Zn3Se2S (space group Imm2) by r²SCAN+rVV10 => density 5.01 g/cm^3, formation energy with respect to competing phases 6 meV per atom, cohesive energy of the solid 3.13 eV atom⁻¹
NiCoB2 (space group Amm2) by r2SCAN meta-GGA => density 7.40 g/cm^3, formation energy with respect to competing phases 17 meV per atom, cohesive energy of the solid 5.67 eV atom⁻¹, electronic density of states at the Fermi level N(E_F) 0.26 per eV per atom
AlGaPt (space group F-43m) by r2SCAN meta-GGA => density 9.37 g/cm^3, formation energy with respect to competing phases 8 meV per atom, cohesive energy of the solid 4.84 eV atom⁻¹, electronic density of states at the Fermi level N(E_F) 0.36 per eV per atom
VScO4 (space group P-1) by r2SCAN meta-GGA => density 3.13 g/cm^3, formation energy with respect to competing phases 22 meV per atom, cohesive energy of the solid 6.46 eV atom⁻¹; vs observed: VScO4 (I41/amd): density 3600 kg/m³
Ir2Pb3Te3 (space group R-3) by r²SCAN+rVV10 => density 10.59 g/cm^3, formation energy with respect to competing phases 80 meV per atom, cohesive energy of the solid 4.25 eV atom⁻¹
AlCoY2 (space group Pnma) by r2SCAN meta-GGA => density 4.78 g/cm^3, formation energy with respect to competing phases 99 meV per atom, cohesive energy of the solid 4.35 eV atom⁻¹, electronic density of states at the Fermi level N(E_F) 0.68 per eV per atom
Ba2Ta2O7 (space group Fd-3m) by r2SCAN meta-GGA => density 7.69 g/cm^3, formation energy with respect to competing phases 159 meV per atom, cohesive energy of the solid 6.77 eV atom⁻¹
V3PdZn4Mg24O32 (space group Immm) by r²SCAN+U => density 4.38 g/cm^3
NbScN2 (space group P63/mmc) by r2SCAN meta-GGA => density 6.38 g/cm^3, formation energy with respect to competing phases -107 meV per atom, cohesive energy of the solid 6.87 eV atom⁻¹
NiBaO2 (space group Pnma) by r²SCAN+rVV10 => density 6.17 g/cm^3, formation energy with respect to competing phases -66 meV per atom, cohesive energy of the solid 5.32 eV atom⁻¹
Cu3Nb7O19 (space group P21) by r²SCAN+U => density 5.52 g/cm^3, formation energy with respect to competing phases 22 meV per atom
Hf4AsN4Te (space group P-6m2) by r2SCAN meta-GGA => density 10.27 g/cm^3, cohesive energy of the solid 6.56 eV atom⁻¹, electronic density of states at the Fermi level N(E_F) 0.16 per eV per atom
Ti2BN (space group Pmma) by r2SCAN meta-GGA => density 4.88 g/cm^3, formation energy with respect to competing phases 32 meV per atom, cohesive energy of the solid 6.52 eV atom⁻¹, electronic density of states at the Fermi level N(E_F) 0.31 per eV per atom
Pt3Pd3SiSb2 (space group P-62m) by r2SCAN meta-GGA => density 12.95 g/cm^3, cohesive energy of the solid 4.83 eV atom⁻¹, electronic density of states at the Fermi level N(E_F) 0.456 per eV per atom
CuMo6Ti4C8As3 (space group Aem2) by r2SCAN meta-GGA => density 7.14 g/cm^3, cohesive energy of the solid 6.15 eV atom⁻¹, electronic density of states at the Fermi level N(E_F) 0.259 per eV per atom
CoMoGe (space group F-43m) by r2SCAN meta-GGA => density 8.60 g/cm^3, formation energy with respect to competing phases 124 meV per atom, cohesive energy of the solid 4.72 eV atom⁻¹, electronic density of states at the Fermi level N(E_F) 1.06 per eV per atom
Co10Sb3 (space group P63/mmc) by r2SCAN meta-GGA => density 8.28 g/cm^3, formation energy with respect to competing phases 179 meV per atom, cohesive energy of the solid 4.09 eV atom⁻¹, electronic density of states at the Fermi level N(E_F) 0.82 per eV per atom
Zn2Fe3B (space group P4132) by r2SCAN meta-GGA => density 7.62 g/cm^3, formation energy with respect to competing phases 93 meV per atom, cohesive energy of the solid 3.89 eV atom⁻¹, electronic density of states at the Fermi level N(E_F) 0.21 per eV per atom
anti-CdI2-type Ta2C by r2SCAN meta-GGA => density 14.99 g/cm^3, cohesive energy of the solid 8.54 eV atom⁻¹, electronic density of states at the Fermi level N(E_F) 0.209 per eV per atom; vs observed: density 14.9 g/cm³ (X-ray density); Ta2C (hexagonal): cohesive energy 8.58 eV per atom (atomization energy from thermochemical data at 298 K)
Be2ZnMgTe4 (space group P2/m) by r2SCAN meta-GGA => density 5.05 g/cm^3, formation energy with respect to competing phases 140 meV per atom, cohesive energy of the solid 2.98 eV atom⁻¹
Ca9ReO9 (space group P4/mmm) by r2SCAN meta-GGA => density 4.38 g/cm^3, formation energy with respect to competing phases 71 meV per atom, cohesive energy of the solid 5.71 eV atom⁻¹, electronic density of states at the Fermi level N(E_F) 0.04 per eV per atom
In4AsP3 (space group P-43m) by r²SCAN+rVV10 => density 4.98 g/cm^3, formation energy with respect to competing phases 4 meV per atom, cohesive energy of the solid 3.39 eV atom⁻¹
Al3FeAc4O12 (space group Im-3m) by r2SCAN meta-GGA => density 8.71 g/cm^3, formation energy with respect to competing phases 8 meV per atom, cohesive energy of the solid 6.57 eV atom⁻¹
ZnCd4O5 (space group R3m) by r2SCAN meta-GGA => density 6.44 g/cm^3, formation energy with respect to competing phases 110 meV per atom, cohesive energy of the solid 3.22 eV atom⁻¹
Pd4Sb (space group P-1) by r2SCAN meta-GGA => density 11.27 g/cm^3, formation energy with respect to competing phases 6 meV per atom, cohesive energy of the solid 4.14 eV atom⁻¹, electronic density of states at the Fermi level N(E_F) 0.46 per eV per atom
Au2Os2TiHf2 (space group I4/mmm) by r2SCAN meta-GGA => density 16.34 g/cm^3, formation energy with respect to competing phases 99 meV per atom, cohesive energy of the solid 6.39 eV atom⁻¹, electronic density of states at the Fermi level N(E_F) 0.37 per eV per atom
IrNi2La2 (space group Cmce) by r2SCAN meta-GGA => density 9.87 g/cm^3, formation energy with respect to competing phases 2 meV per atom, cohesive energy of the solid 5.35 eV atom⁻¹, electronic density of states at the Fermi level N(E_F) 0.50 per eV per atom
AlSi2C2N (space group P3m1) by r2SCAN meta-GGA => density 3.23 g/cm^3, formation energy with respect to competing phases 41 meV per atom, cohesive energy of the solid 6.19 eV atom⁻¹
Mn11GaGe11O36B (space group P1) by r²SCANh => density 4.97 g/cm^3, formation energy with respect to competing phases 24 meV per atom
Mg5Ag9 (space group Cm) by DFT-LDA => density 7.82 g/cm^3, electronic density of states at the Fermi level N(E_F) 0.28 per eV per atom
Bi4Y3PbTe12 (space group R3m) by r²SCAN+rVV10 => density 6.83 g/cm^3, formation energy with respect to competing phases 50 meV per atom, cohesive energy of the solid 3.59 eV atom⁻¹, electronic density of states at the Fermi level N(E_F) 0.37 per eV per atom
Rh6La7 (space group P63/m) by r2SCAN meta-GGA => density 7.59 g/cm^3, formation energy with respect to competing phases 4 meV per atom, cohesive energy of the solid 5.39 eV atom⁻¹, electronic density of states at the Fermi level N(E_F) 0.52 per eV per atom